First-principles data

ωB97X-D3(BJ) run on product complex of the gas-phase reaction Hf(CH3)2Cp2 + SiH(NH2)3 → HfH(CH3)2Cp + Si(NH2)3(cyclo[CHCHCHCHCH]), singlet; second reactant: a molecular model of a hydride on nitride; surface modeled: silicon nitride finished: length of the Hf–C bond that is cleaved in the reaction = 4.27 Å, Mayer bond order for the hafnium–carbon bond that undergoes cleavage in the reaction = 0.00, length of the Si–H bond that is cleaved in the reaction = 2.70 Å, Mayer bond order for the silicon–hydrogen bond that undergoes cleavage in the reaction = 0.07, r(Hf–H) for the bond made in the reaction = 1.92 Å, Mayer bond order (MBO) of the Hf–H bond created during the reaction = 0.92